Within r²SCAN, Ba2Ag2In [C2/m] is found to have a Drude plasma energy ħΩ_p of 2.50 eV, an rms Fermi velocity ⟨v_F²⟩^(1/2) of 3.90 ×10⁵ m/s, a ρ·λ of 33.2 ×10⁻¹⁶ Ω m², a lowest plasma frequency ω_p of 1.86 eV, a Drude plasma energy (maximum over directions) of 2.88 eV and a figure of merit ρλ along the optimal transport axis of 25.2 ×10⁻¹⁶ Ω m².
Cr₂AlC MAX phase [P6₃/mmc, no. 194] was studied in r²SCAN, where its Drude plasma energy ħΩ_p equals 2.75 eV, its rms Fermi velocity ⟨v_F²⟩^(1/2) equals 2.76 ×10⁵ m/s, its ρ·λ equals 19.2 ×10⁻¹⁶ Ω m², its lowest plasma frequency ω_p equals 1.43 eV, its Drude plasma energy (maximum over directions) equals 3.21 eV and its figure of merit ρλ along the optimal transport axis equals 14.5 ×10⁻¹⁶ Ω m².
Sr₂Au₄Zn₅ [Fmmm, no. 69] was studied in r²SCAN, where its shortest Au–Zn bond length equals 2.59 angstrom and its shortest Sr–Au bond length equals 3.24 angstrom.
Within r²SCAN, La₂PdPtZn₄ [Amm2, no. 38] is found to have a stiffness coefficient c44 of 6.4 GPa, a stiffness coefficient c55 of 26.2 GPa and a stiffness coefficient c66 of 51.7 GPa.
Within r2SCAN+rVV10, C26H10F2N4S2 [P-1] is found to have a S 3p electron count per atom (filled states) of 3.8, an occupied S 3p band centre relative to the VBM of -3.69 eV, a F 2p electron count per atom (filled states) of 5.2 and an occupied F 2p band centre relative to the VBM of -6.85 eV.
Within HSE06, CrPHS [R3m, no. 160] is found to have a calculated band gap of 1.2 eV.
Within r2SCAN+rVV10 shifted to the HSE06 gap, C₃H₁₄Cl₅N [Cc, no. 9] is found to have an index of refraction along b at a wavelength of 589 nm of 1.60, a 589 nm refractive index along an indicatrix axis inclined at 6° to a of 1.60 and a refractive index at 589 nm approximately along c* of 1.61.
ScZr₂Ru₅B₂ [P4/mbm, no. 127] was studied in r²SCAN, where its real dielectric function ε_1(633 nm) equals 7.9 and its imaginary permittivity ε″ at 633 nm equals 17.
Ba₄Y₂Cu₇O₁₅ [Cmmm, no. 65] was studied in r²SCAN, where its D(E_F) equals 0.18 per eV per atom.
C6H20N6O8Pt [P-1] was studied in r2SCAN+rVV10, where its energy separation between the two highest valence bands equals 0.15 eV.
Within r²SCAN, MoCoB₃ [Cmcm, no. 63] is found to have a calculated band gap of 0.0 eV.
Sr₂Ag₅Zn₂ [P4/mmm, no. 123] was studied in r²SCAN, where its D(E_F) equals 0.37 per eV per atom.
Within r²SCAN, CaGd₂S₂F₄ [I4/mmm, no. 139] is found to have an effective hole mass parallel to the ab plane of 0.47 m_e.
Sr5CaMg [P4/mmm] was studied in r²SCAN, where its Drude plasma energy ħΩ_p equals 1.53 eV, its rms Fermi velocity ⟨v_F²⟩^(1/2) equals 2.49 ×10⁵ m/s, its ρ·λ equals 60.1 ×10⁻¹⁶ Ω m², its lowest plasma frequency ω_p equals 0.85 eV, its Drude plasma energy (maximum over directions) equals 1.77 eV and its figure of merit ρλ along the optimal transport axis equals 45.8 ×10⁻¹⁶ Ω m².
Ca₈As₅I [I-4, no. 82] was studied in r2SCAN+rVV10, where its zz component of the I electric-field-gradient tensor in its principal axis system equals 2.03 ×10²¹ V/m², its (V_xx − V_yy)/V_zz at the I site equals 0.00, its I quadrupolar coupling constant C_Q (absolute value) equals 33.7 MHz and its I NQR frequency ν_NQR (highest line) equals 10.1 MHz.
LiCe₃S₆ [Cmc2₁, no. 36] was studied in HSE06, where its calculated lowest direct bandgap equals 0.53 eV.
CuSbTeO₆ [P-31c, no. 163] was studied in r2SCAN+U, where its spectral reflectance R(λ) at 450 nm equals 11 %, its spectral reflectance R(λ) at 550 nm equals 14 %, its spectral reflectance R(λ) at 633 nm equals 15 % and its spectral reflectance R(λ) at 650 nm equals 15 %.
Within r2SCAN+rVV10 shifted to the HSE06 gap, Rb₅AuCl₄ [I4/mmm, no. 139] is found to have a long-wavelength refractive index of 1.70, an ion-clamped dielectric constant of 2.88, an index of refraction at 589 nm of 1.75, a long-wavelength birefringence of 0.022, a 589 nm birefringence of 0.040 and a reciprocal dispersive power of 15.
Within r2SCAN+SOC, Rb₂Li₂CeO₄ [C2/m, no. 12] is found to have a hole-band spin splitting of 0.00 meV, a spin-splitting coefficient α_VB of 0.00 eV Å, a SOC-induced conduction-band spin splitting of 0.00 meV and a SOC-induced spin-splitting parameter α (conduction band) of 0.00 eV Å.
Within r²SCAN, Ag2Nb4O11 [R-3c] is found to have a mean Ag Bader volume of 19.0 Å³, a mean Nb Bader volume of 8.7 Å³ and a mean O Bader volume of 12.1 Å³.
Within r²SCAN, LaY₃Cu₂ [P4/mmm, no. 123] is found to have a La 5d projected DOS at the Fermi level (states/eV per La atom) of 1.57, a La 4f projected DOS at the Fermi level (states/eV per La atom) of 0.17, an Y 4d projected DOS at the Fermi level (states/eV per Y atom) of 0.94 and a Cu 3d projected DOS at the Fermi level (states/eV per Cu atom) of 0.10.
Zr₂BN [Cmcm, no. 63] was studied in r²SCAN, where its bulk modulus equals 211 GPa.
Within HSE06, K₂PbPuTe₄ [P2/m, no. 10] is found to have a calculated lowest direct bandgap of 0.27 eV.
Rh₅Zn₂SiB₂ [P4/mbm, no. 127] was studied in r²SCAN, where its D(E_F) equals 0.20 per eV per atom.